Simulation summary

According to HSE06 ΔSCF on r²SCAN+rVV10 geometries, an O atom (in a molecule with no bond to the surface; bonded to P; accepting 2 H bonds from O) of intact adsorbed BuPO3H2 on non-crystalline SiO2 carrying 4.1 OH per nm² of surface (adsorbate coverage of 0.69 per nm²) (remark: its lab check passed, but had no case like this; one small patch, and a learned potential made the glass; the surface is metastable, as it has a lower form) has a binding energy Eb of the oxygen 1s level with respect to the vacuum level of the surface without adsorbates (calibrated to one measured line) of 537.13 eV and a ΔEB(O 1s) relative to the substrate line of -1.04 eV.

According to transition-state theory on HSE06-D3(BJ)//r²SCAN+rVV10 with a CCSD(T) cluster correction, the etch step (*N)2(*NH)Si(OH) + HF(g) + HF(g) → (*N)2SiF(OH)···*NH2 + HF(g) (HF adding across the Si-N back bond (to *NH), with a second HF as the proton's relay) on β-Si3N4(0001) with a mixed termination of 6.0 OH nm⁻² and 6.0 NH nm⁻² (supercell cross-section 1.50 nm²) (remark: r2SCAN+rVV10 missed its lab check on barriers; a higher saddle may lie on the way; the products lie above the transition state; the surface is metastable, as it has a lower form) has a log10 of the rate constant in s⁻¹ for passage from the adsorbed state through the TS at 25 °C of -6.2, a log10 of the rate constant in s⁻¹ for passage from the adsorbed state through the TS at 250 °C of 1.6 and a log10 of the rate constant in s⁻¹ for passage from the adsorbed state through the TS at 600 °C of 5.6.

At the r²SCAN+rVV10 level, a surface W atom (bonded to 10 W, and to O and Mo of the adsorbate; level with the adsorbate-free surface's top heavy atom; one of 3 alike) beside the adsorbed product of the step MoO2Cl* → MoO2* + Cl* (earlier: MoO2Cl2 dissociates at its bond to Cl) on bare W(110) (coverage 0.88 per nm²) (remark: the product may have lower forms) shows a W-W bond length (min) of 2.67 Å, an upper end of the W–W bond-length range of 3.24 Å, a d(W–O_ads) of 2.14 Å and a d(W–Mo_ads) of 2.42 Å.

At the scalar-relativistic Hartree-Fock level, a neutral Pt atom interacting with a neutral Bi atom in vacuum (unrestricted formalism, lowest electronic state obtained) (remark: unlike r2SCAN's) shows a difference between the numbers of majority- and minority-spin electrons at 1.5 Å of 3, a difference between the numbers of majority- and minority-spin electrons at 1.6 Å of 3, a difference between the numbers of majority- and minority-spin electrons at 2.2 Å of 3 and a difference between the numbers of majority- and minority-spin electrons at 2.4 Å of 3.